First-principles data

| crystal | system | method | remark | result |
|---|---|---|---|---|
| reaction 2 CdCl2(s) = Cd2Cl4(g) | layered structure, space group R-3m, 1 formula unit per primitive cell | PBE0-D4//rev-vdW-DF2 | the same calculation in rev-vdW-DF2 missed its lab check on differences between like compounds | static sublimation energy without vibrational contributions 264.7 kJ mol⁻¹; ΔH_subl at T = 298 K 260.0 kJ mol⁻¹ |
| unsupported (110) nanosheet comprising 16 cationic layers of orthorhombic Pca21-HfO2 | polar axis c, bare | LDA on r²SCAN+rVV10 geometries | not checked against measurements | surface energy γ (mean of both faces) 1.87 J m-2; E_rel (reference: bulk monoclinic P21/c) 314.7 meV per cation; energy of the parent bulk crystal relative to the bulk monoclinic (P21/c) phase 48.6 meV per cation; abs. face-to-face vacuum-level offset 0.02 eV |
| wurtzite GaN with 8.33% In on the cation sublattice | stress-free, one quasi-random Ga44In4N48 cell, uniform polarization reversal through the layered hexagonal structure | GGA-PBEsol | the same calculation in r2SCAN+rVV10 missed its lab check; real films switch at far lower fields | intrinsic switching field from the maximum slope of the energy path, forward 38.0 MV/cm; ideal coercive field from the steepest point of the switching energy profile, backward 37.9 MV/cm |
| Re at the Σ5 (001) twist boundary in body-centred cubic Mo | substituting on the most compressed Mo site, one solute atom per 0.99 nm² | r²SCAN | this method missed its lab check | segregation energy ΔE_seg from a bulk Mo substitutional site (negative if bound) -0.30 eV |
| α-cristobalite SiO2(101) with 4.9 single silanols per nm² | band of the Si-O stretch of OH bonded to Si (mixed with the motion of the slab's own bonds; one mode per cell) at the reacting site after the step Mo(CO)6 → Mo(CO)5* + CO, 1.6 nm² cell | GGA-PBEsol | such values missed their lab check in r2SCAN+rVV10; the product may have lower forms | vibrational frequency in the harmonic approximation 947 cm⁻¹ |
| thermal ALD of Al3Sc on Al/Sc-terminated Al3Sc(111) from Sc(Me-amd)Cp2, then Al(CH3)3, then H2 | doses: 10 Pa for 2 s then 100 Pa for 10 s then 100 Pa for 10 s, with 5 s purges, Me-amd: N,N'-dimethylacetamidinate | a mean-field microkinetic model on rev-vdW-DF2 (worse than guessing on published processes) | this model missed its lab check; the model has no sink for the precursor's carbon, so any that stays limits growth; saturation is unsure, as dense layers rebuild the surface; no growth of Al3Sc, with solid AlN favoured; that may be false, as this functional puts deposition too far uphill; not yet steady | net number of Al atoms deposited per unit area per cycle at 200 °C 0.00 atoms/nm²; net number of Sc atoms deposited per unit area per cycle at 200 °C 0.00 atoms/nm²; net number of Al atoms deposited per unit area per cycle at 300 °C 0.15 atoms/nm²; net number of Sc atoms deposited per unit area per cycle at 300 °C 0.028 atoms/nm² |
| amorphous In-Ga-Zn oxide (In:Ga:Zn = 2:1:1) | O atom (bonded to 1 Ga and 2 Zn at 1.83 to 1.93 Å), defect-free, quenched sample 3 | r²SCAN | such values missed their lab check; a learned potential made the glass | C_Q(¹⁷O) 4.89 MHz; quadrupolar asymmetry parameter ηQ 0.30 |
| the reaction CH4* → CH3* + H* on Ir(111) | - | rev-vdW-DF2 | - | d(C–H) at the transition state for the bond being cleaved 1.51 Å; magnitude of the imaginary frequency at the transition state in the rigid-slab approximation 857 cm⁻¹; total net Bader charge of the adsorbed species in the TS geometry 0.06 e; ZPE(TS) − ZPE(reactant state) -0.10 eV |